Calculated properties

| Compound | Space group | Functional | Remark | Maximum zone-center phonon frequency (no LO-TO splitting) [cm⁻¹] |
|---|---|---|---|---|
| Pb2SrF6 | No. 71 | SevenNet-l3i5+D3(BJ) (machine-learned potential) | without LO-TO splitting | 330 |
| CuHf3 | No. 123 | DFT-PBEsol | without LO-TO splitting | 161 |
| Ir6Nb7 | No. 166 | DFT-PBEsol | without LO-TO splitting | 290 |
| Al5Cu2Ni2Co | No. 99 | DFT-PBEsol | without LO-TO splitting | 394 |
| RbCoBiCl6 | P312 | SevenNet-0 (machine-learned potential) | without LO-TO splitting | 243 |
| CsZnAs | C2/m | DFT-PBEsol | without LO-TO splitting | 267 |
| Mo3Nb2Ta | No. 51 | SevenNet-0 (machine-learned potential) | without LO-TO splitting | 183 |
| ScYSb | No. 129 | MACE-MPA-0 (machine-learned potential) | without LO-TO splitting | 218 |
| Cu2GeSTe2 | Imm2 | PET-MAD-S 1.6 (machine-learned potential) | without LO-TO splitting | 282 |
| AuMgSb | No. 216 | SevenNet-l3i5 (machine-learned potential) | without LO-TO splitting | 160 |
| La3NPBi | No. 11 | PET-OMat-S (machine-learned potential) | without LO-TO splitting | 514 |
| SnHf2Se5Te | No. 8 | rVV10 | without LO-TO splitting | 204 |
| GaYGe | No. 156 | SevenNet-l3i5 (machine-learned potential) | without LO-TO splitting | 228 |
| GaSeF | No. 58 | SevenNet-l3i5+D3(BJ) (machine-learned potential) | without LO-TO splitting | 527 |
| IrMg2Ca | No. 63 | MACE-MPA-0 (machine-learned potential) | without LO-TO splitting | 285 |
| Mg5SSe4 | No. 71 | DFT-PBEsol | without LO-TO splitting | 311 |
| GaMoTa2 | No. 123 | PET-MAD-S 1.6 (machine-learned potential) | without LO-TO splitting | 222 |
| Ag5F3Br2 | No. 12 | DFT-PBEsol | without LO-TO splitting | 243 |
| Al4NiSc | No. 11 | MACE-MPA-0 (machine-learned potential) | without LO-TO splitting | 397 |
| NiFe2Mn | No. 187 | DFT-PBEsol | doubtful; without LO-TO splitting | 308 |
| PdCo4 | No. 166 | DFT-PBEsol | without LO-TO splitting | 287 |
| VNb4Ge3 | No. 140 | DFT-PBEsol | without LO-TO splitting | 331 |
| Sn3NiRu2Sc3 | No. 189 | PET-OMat-S (machine-learned potential) | without LO-TO splitting | 226 |
| Ga2MoTi2 | No. 127 | SevenNet-0 (machine-learned potential) | without LO-TO splitting | 294 |
| AuPd2Zr | No. 139 | PET-MAD-S 1.6 (machine-learned potential) | without LO-TO splitting | 171 |
| CaAu2In2 | I4/mmm | PET-OMat-S (machine-learned potential) | without LO-TO splitting | 146 |
| InSnSb | P63mc | DFT-PBEsol | without LO-TO splitting | 133 |
| SrCo2PAs | I4mm | DFT-PBEsol | without LO-TO splitting | 388 |
| Sn6AuPdSb2 | No. 5 | PET-MAD-S 1.6 (machine-learned potential) | without LO-TO splitting | 148 |
| La2InGa | P4/mmm | DFT-PBEsol | without LO-TO splitting | 120 |
| Al2Ag2La | No. 139 | DFT-PBEsol | without LO-TO splitting | 344 |
| Ca3SrGe2 | No. 26 | PET-OMat-S (machine-learned potential) | without LO-TO splitting | 205 |